First-principles data

r2SCAN+SOC run on Pt₃In₄ in R3̄m finished: density of states N(E) averaged over approximately E_F ± 0.4 eV = 0.403 states/eV per atom
DFT (r2SCAN) run on TaWIr₆ in P6̄m2, neutral H in an interstitial position, periodic cell with 24 atoms finished: density of states N(E) averaged over approximately E_F ± 0.4 eV = 0.433 states/eV per atom
hybrid DFT (HSE06) run on PtPdSi in Pm, Ge-for-Si substitution (site 3 of 3), 1 out of 12 finished: density of states N(E) averaged over approximately E_F ± 0.4 eV = 0.162 states/eV per atom
DFT (LDA) run on CrRu₃ in P6₃/mmc finished: density of states N(E) averaged over approximately E_F ± 0.4 eV = 1.042 states/eV per atom
DFT (LDA) run on Cu₄Zn₅ in I4/mmm finished: density of states N(E) averaged over approximately E_F ± 0.4 eV = 0.233 states/eV per atom
DFT (r2SCAN) run on TaRh in P4/nmm finished: density of states N(E) averaged over approximately E_F ± 0.4 eV = 0.818 states/eV per atom
rVV10 run on ordered PdSe₁.₇₅S₀.₂₅ in P3m1 finished: density of states N(E) averaged over approximately E_F ± 0.4 eV = 0.428 states/eV per atom, alloy formation enthalpy from the P3̄m1 parent compounds PdSe₂ and PdS₂ = 1.751 meV per atom
DFT (r2SCAN) run on ordered Hf₀.₇₅Zr₀.₂₅P in P3m1 finished: density of states N(E) averaged over approximately E_F ± 0.4 eV = 0.267 states/eV per atom
DFT (r2SCAN) run on La₄Ag₃Cu in P4/mmm finished: density of states N(E) averaged over approximately E_F ± 0.4 eV = 0.963 states/eV per atom
r2SCAN+rVV10 run on Ti₆O in C2/m finished: density of states N(E) averaged over approximately E_F ± 0.4 eV = 0.791 states/eV per atom
SG4 run on SrCa₂Zn₅Ga₄ in C2 finished: density of states N(E) averaged over approximately E_F ± 0.4 eV = 0.365 states/eV per atom, alloy formation enthalpy from the R3̄m parent compounds SrCa₂Zn₉ and SrCa₂Ga₉ = -38.80 meV per atom
DFT (LDA) run on CaCu5-type YCo₅, Ni-for-Co substitution (6-fold site), 10% Ni doping finished: density of states N(E) averaged over approximately E_F ± 0.4 eV = 1.539 states/eV per atom, spin polarization around the Fermi energy = -54.16 %, total spin moment per cell = 11.63 Bohr magnetons, highest spin magnetic moment among all atomic sites = 1.367 Bohr magnetons